PBEsol predicts that ThTc2Si2 (I4/mmm) (+1.6% biaxial strain in the (001) plane) (remark: without LO-TO splitting) has an ω_max(Γ) of 387 cm⁻¹.
PBE predicts that a two-dimensional (2D) nanosheet of Si has a workfunction of 4.59 eV.
PBEsol gives Na3CuO2 (Ibam) (-2.4% biaxial strain in the (001) plane) a lattice constant a of 5.155 Å, a b of 10.20 Å, a unit-cell edge length c of 6.013 Å, a density ρ of 3.456 g/cm3, an average distance from each atom to its closest neighbor of 2.083 Å and a minimum distance from Cu to its nearest neighbors of 1.854 Å.
PBEsol predicts that AlMnMo (I4mm) has a cell volume per atom of 13.2 Å³/atom.
PBEsol predicts that Al2Cu9Ru (P-3m1) (at a pressure of 7.5 GPa) has a cell volume per atom of 11.5 Å³/atom.
PET-OMat-S (machine-learned potential) gives In2B2N3As (Pmm2) a ΔH_f of 0.09 eV atom⁻¹.
LDA predicts that CoRhRu2 (P2/m) (sheared by +3.38% between the [100] and [010] axes) has an average distance from each atom to its closest neighbor of 2.553 Å, a minimum distance from Rh to its nearest neighbors of 2.553 Å and a longest center-to-vertex distance in the Rh coordination polyhedron of 2.629 Å.
LDA gives Na4Cl3Br (Pmmm) a ΔH_f of -1.79 eV atom⁻¹.